{"formula": "Mg5S3TeSe", "sg": "Imm2", "xc": "PET-OMat-S (machine-learned potential)", "K0 [GPa]": 62}
{"formula": "Al2Ga3NP4", "sg": "C2", "xc": "GFN1-xTB (tight binding)", "K0 [GPa]": 72}
{"formula": "LaYSc₂Zn₂In₂", "sg": "P4̄m2, no. 115", "xc": "HSE06 hybrid DFT", "K0 [GPa]": 62}
{"formula": "TaPt", "sg": "P4/mmm, no. 123", "xc": "DFT (PBEsol)", "K0 [GPa]": 272}